Calculated properties

With RPBE, we obtain for InGa₂Al₂P₅ (R3m) (remark: doubtful) a conduction-band effective mass of 0.15 m_0.
With r²SCAN, we obtain for Sc₃GaC (Pm3̄m) a calculated electronic band gap of 0.00 eV.